Computed values

r²SCAN predicts that an added N atom at a regular Ge-Ge bond near the GeO2/Ge(001) interface (at a depth of 1.1 Å in the Ge from interface 1) (remark: one site in one model; a metastable level in HSE06; the defect moves or rebonds away from this site; includes a wider rearrangement of the stack; the same calculation in HSE06 missed its lab check) has a (+1/0) charge transition level above the Ge VBM of 0.18 eV.